Simulation summary

DFT (PBEsol) gives LaScSb (space group I4/mmm) (remark: the magnetic order is undecided) a magnetic moment of 0.14 μB/atom.